Calculated properties

According to evGW0@r²SCAN, GaPbIO₆ in P312, trigonal ((0001) biaxial strain, ε = +0.5%) has a calculated lowest direct band-gap energy E_dir of 4.627 eV.